Simulation summary

1. gaseous RuH2Cl2, name: dichlorodihydridoruthenium: PBE0-D3(BJ)//ωB97X-D3(BJ) (remark: the singlet is spin-contaminated, so the true gap is probably about twice this) ΔE_elec(singlet − triplet) 0.33 eV
2. amorphous mixed oxide of indium, gallium and zinc in the atomic proportions 3:1:2, In atom (with a share of the trapped electrons; neighbours O at 2.00, 2.25 and 2.39 Å; nearest metal In at 2.85 Å; 1.54 Å from the defect) at an O vacancy (charge 0; the missing O was bonded to 2 In, 1 Ga and 1 Zn; nearest metals In at 1.5 Å, In at 1.7 Å, Ga at 2.3 Å, Zn at 2.9 Å and Ga at 3.4 Å): r2SCAN meta-GGA (remark: such values missed their lab check, which had only other elements; a learned potential made the glass; includes a lasting rearrangement of the glass) indium-115 quadrupolar coupling C_Q -562 MHz, EFG tensor asymmetry 0.52
3. Al(C₂H₅)Br₂ adsorbate on Al-terminated γ-TiAl (110): r2SCAN+rVV10//rev-vdW-DF2 (remark: the same calculation in rev-vdW-DF2 missed its lab check on binding energies; the slab's lower magnetic state isn't used) harmonic-oscillator adsorption free energy at 10 Pa, 200 °C -0.61 eV, harmonic-oscillator adsorption free energy at 10 Pa, 300 °C -0.34 eV, harmonic-oscillator adsorption free energy at 10 Pa, 400 °C -0.06 eV
4. molecular O₂ at an interstitial site in a-Ga₂O₃: HSE06 hybrid DFT (remark: a learned potential made the glass; not checked against measurements, and a related check on crystals missed) site-to-site standard deviation of the 0/-2 thermodynamic transition level (sites beside voids) 0.26 eV, site-to-site standard deviation of the 0/-1 thermodynamic transition level (sites beside voids) 0.43 eV, site-to-site standard deviation of the -1/-2 thermodynamic transition level (sites beside voids) 0.38 eV
5. bare ruthenium(0001), reaction [C6H17N2Si]* + Ru(C6H6)(chd) → [C6H17N2Si]Ru(C6H6)* + chd (Ru(C6H6)(chd) = (benzene)(1,3-cyclohexadiene)ruthenium) at a full inhibitor layer of bis(dimethylamino)dimethylsilane (bound by SiMe2(NMe2)2 → SiC6H17N2* + ½ H2; 1.9 per nm²), in-plane cell area 1.57 nm², pressure of the gas 10 Pa: transition-state theory on optB88-vdW//r2SCAN+rVV10 (remark: not checked against measurements; from a constrained structure, not a true saddle; the true top may be higher; with estimated vibrations) log10(k/s⁻¹) from the adsorbed state at 250 °C -12.9
6. interstitial N at the coincidence interface of tetragonal MoSi2(110) with N-terminated TiN(111), A = 0.71 nm² per solute, coincidence lattice of 4:9 surface meshes, azimuthal rotation 0.1°, TiN strained by 0.9% and 0.6%: r2SCAN meta-GGA (remark: not checked against measurements; an idealized interface, with no sites tried inside the TiN) ground-state-site segregation energy from an interstitial site in bulk MoSi₂ (negative if energetically favourable) -3.43 eV
7. decomposition SiCH₂CHCH₂* ⟶ CH₂CHCH₂* + Si* over Si-terminated CoSi₂(111): rev-vdW-DF2 (remark: this method missed its lab check) ETS − EIS, with the adsorbed reactant as initial state 0.55 eV
8. wurtzite-type GaN with lanthanum substituted on 16.7% of the cation sites, (0001) film, equibiaxial strain +2%, one SQS realization (Ga₄₀La₈N₄₈), lowest unconstrained path found for polarization switching in 48 f.u.: DFT (PBEsol) (remark: not checked against measurements) ferroelectric switching barrier 60.4 meV per formula unit
9. Na adatom on free-standing O-doped 1H-MoTe₂ monolayer (one upper-face Te replaced by O): HSE06+rVV10 on r2SCAN+rVV10 geometries (remark: not checked against measurements; a lower path may be missing) through-sheet diffusion barrier from above, starting at the landing site 4.04 eV, penetration barrier from below, relative to the landing site 3.48 eV
10. cubic SrTiO₃ [No. 221], chromium at an interstitial site: DD-RSH-CAM (remark: a lower state may be missing; less sure for a partly filled d or f shell; an unsure finite-size correction; this method missed its lab check) (4+/5+) thermodynamic transition level above the valence band edge 0.69 eV, (4+/5+) thermodynamic transition level below the conduction band edge 3.58 eV
11. ion-pair production in the gas phase (e + SeCl(SH) → Se(SH)⁺ + Cl⁻ + e): PBE0-D3(BJ)//ωB97X-D3(BJ) (remark: not checked against measurements; a ground state's spin is unsure) thermochemical threshold Eth(0 K) 7.96 eV
12. amorphous InGaZnO₄, O atom (bonded to 3 In; 3.15 Å from the defect) at interstitial H (charge -1; as H on metal; nearest metals Zn at 1.7 Å, Zn at 1.7 Å, Ga at 2.2 Å, In at 2.8 Å and In at 3.0 Å): HSE06 on r2SCAN geometries (remark: such values missed their lab check; a learned potential made the glass; usually not the lowest form at this charge) ¹⁷O NMR quadrupolar coupling parameter C_Q 3.05 MHz
13. clean TiN (100) facet, reaction SiMe2(tBu)(NMe2) → C8H20NSi* + H* (by C-H scission, on the surface's metal atoms; SiMe2(tBu)(NMe2) = (tert-butyl)(dimethylamino)dimethylsilane), surface cell area 1.16 nm²: optB88-vdW//r2SCAN+rVV10 (remark: not checked against measurements) reaction energy with the products still adsorbed, referenced to the separated reactants -0.28 eV
14. SiH₄_ads on nickel (111): r2SCAN+rVV10//rev-vdW-DF2 (remark: the same calculation in rev-vdW-DF2 missed its lab check on binding energies; some starts fell apart, so it may be short-lived) harmonic-oscillator adsorption free energy at 10 Pa, 200 °C -1.19 eV, harmonic-oscillator adsorption free energy at 10 Pa, 300 °C -0.98 eV, harmonic-oscillator adsorption free energy at 10 Pa, 400 °C -0.77 eV
15. unsupported (1̄11) nanosheet comprising 5 cationic layers of m-ZrO₂ (P21/c), adsorbate density 1 HCl/44 Å² on each face: LDA on r2SCAN+rVV10 geometries (remark: not checked against measurements) specific surface energy (mean of both faces, relative to the crystal and free HCl at 0 K) 0.5 J m⁻², E − E_ref (ref.: bulk monoclinic P21/c with isolated HCl at 0 K) 138.1 meV per cation, average adsorption energy E_ads per HCl molecule, referenced to the clean slab (negative if favourable) -2.202 eV
16. Nb(cyclo[CCHCHCHCH])Cp adsorbed on Si-terminated NbSi2(10-12): optB88-vdW//rev-vdW-DF2 (remark: the same calculation in rev-vdW-DF2 missed its lab check) ΔEf (vs. Nb(s), CH₄(g), H₂(g)) 9.08 eV
17. *HCOOH → *HCOO + *H over Co(0001): rev-vdW-DF2 r(O···H) of the scissile bond in the transition structure 1.48 Å, ν‡ (magnitude of the imaginary frequency, fixed slab) 747 cm-1, q_Bader(ads) at the TS -0.52 e, ZPE difference between transition state and initial state -0.20 eV
18. hydrogenated amorphous silicon carbonitride (SiCN:H) with 39% H (modelled as Si36N22C28H54), reaction Si-C + CH3OH → Si-OCH3 + H-C of one molecule with one Si-C bond, at one 1.96 Å bond picked for a low transition state, with the attacked Si bonded to 1 N and 3 C, and the leaving C to 1 H and 3 Si at angles of 102°, 111° and 121° to the bond: rev-vdW-DF2 on r2SCAN+rVV10 geometries (remark: barely checked against measurements; the glass is a bond-switching model; probably about 0.2 eV too low, to judge by coupled cluster on molecules) transition-state energy relative to the gas-phase molecule and pristine glass 0.86 eV, reaction barrier measured from the molecule's most stable state beside the bond 1.03 eV
19. dissociative attachment (e + AgS → Ag + S⁻, gas phase): PBE0-D3(BJ)//ωB97X-D3(BJ) (remark: not checked against measurements) thermochemical threshold Eth(0 K) 0.23 eV
20. gaseous GeBr2I⁻, singlet, anion of: dibromoiodogermyl radical: ωB97X-D3(BJ) vibrational wavenumber in the harmonic approximation (mode 1 out of 6, lowest first) 69 cm-1, vibrational wavenumber in the harmonic approximation (mode 2 out of 6, lowest first) 74 cm-1, vibrational wavenumber in the harmonic approximation (mode 3 out of 6, lowest first) 99 cm-1, vibrational wavenumber in the harmonic approximation (mode 4 out of 6, lowest first) 206 cm-1, vibrational wavenumber in the harmonic approximation (mode 5 out of 6, lowest first) 235 cm-1, vibrational wavenumber in the harmonic approximation (mode 6 out of 6, lowest first) 253 cm-1
21. gaseous RhO2, name: rhodium dioxide: ωB97M-V without VV10//ωB97X-D3(BJ) μ 1.11 D
22. alpha-quartz SiO₂, arsenic-for-oxygen substitution, charge +1, atom: O with 2 Si at 1.66 to 1.67 Å, 2.6 Å from the defect: PBEsol ΔSCF on r2SCAN geometries (remark: such values missed their lab check; the ground state's spin is unsure) O 1s core-level shift relative to the perfect crystal 1.05 eV
23. isolated neutral Nb–Cd diatomic system, lowest-energy electronic solution found, interaction potential in units of the bare nucleus–nucleus Coulomb energy: scalar-relativistic r2SCAN (remark: not checked against measurements) V(r)/[Z₁Z₂e²/(4πε₀r)] at a separation of 0.7 Å 0.0240, V(r)/[Z₁Z₂e²/(4πε₀r)] at a separation of 0.8 Å 0.0161, V(r)/[Z₁Z₂e²/(4πε₀r)] at a separation of 0.9 Å 0.0110, V(r)/[Z₁Z₂e²/(4πε₀r)] at a separation of 1 Å 0.00764, V(r)/[Z₁Z₂e²/(4πε₀r)] at a separation of 1.1 Å 0.00544, V(r)/[Z₁Z₂e²/(4πε₀r)] at a separation of 1.2 Å 0.00393
24. gaseous Zr(OtBu)2, name: bis(tert-butoxo)zirconium: ωB97M-V//ωB97X-D3(BJ) (remark: spin-contaminated) spin multiplicity of the ground state 1